Task: estimate the r2SCAN result for amorphous cobalt-boron (85 at.% Co and 15 at.% B) (remark: a learned potential made the glass).
Answer: density 8.53 g/cm³

Task: estimate the r2SCAN result for amorphous iron-titanium-boron (68 at.% Fe, 15 at.% Ti and 17 at.% B) (remark: a learned potential made the glass).
Answer: density 6.861 g/cm³, average coordination number 12.235, average bond length 2.533 Å and formation energy -0.038 eV atom⁻¹